With DFT-LDA, we obtain for VFeCoGa (space group F$\bar{4}$3m) (+1.6% strain applied along the [001] axis) a volume of 11.1 Å³ per atom.

With HSE06 hybrid DFT, we obtain for BiSbSi$_2$O$_7$ (space group C2) a calculated band gap of 3.35 eV.

With GGA-PBEsol, we obtain for La$_{12}$CoAuIn$_4$ (space group P$\bar{6}$2m) a density of states within about 0.4 eV of the Fermi level of 1.133 states/eV per atom.

With WC, we obtain for GaAl4N2As3 (space group I-4m2) a calculated band gap of 0.00 eV.

With GGA-PBEsol, we obtain for Ti5Ir6Cu (space group Immm) (remark: without LO-TO splitting) a highest zone-center phonon of 318 cm⁻¹.

Calculations on C$_6$H$_4$BCl$_3$N$_2$Se (space group C2/m) with r²SCAN+D3(BJ)+SOC yield an electron effective mass of 2.81 electron masses.

Calculations on Ir$_3$RuCu$_2$ (space group P4mm) with GGA-PBEsol yield a density of states within about 0.2 eV of the Fermi level of 0.805 states/eV per atom.

With DFT-LDA, we obtain for C$_3$H$_6$S (space group P2$_1$/c) (at 3 GPa) an electron effective mass of 2.79 electron masses.

With vdW-DF2, we obtain for IrBiTe (space group Pmn2$_1$) a bulk modulus of 75 GPa.

With HSE06 hybrid DFT, we obtain for Zn$_2$HfSiO$_6$ (space group R3) (remark: doubtful: two programs disagree under PBEsol) a bulk modulus of 228 GPa.

Calculations on AgCu$_7$O$_4$ (space group C2/m) with SevenNet-l3i5 (machine-learned potential) yield a volume of 13.4 Å³ per atom.

Calculations on CdScAlSe$_2$Te$_2$ (space group C2) with evGW@r²SCAN yield a calculated band gap of 2.80 eV.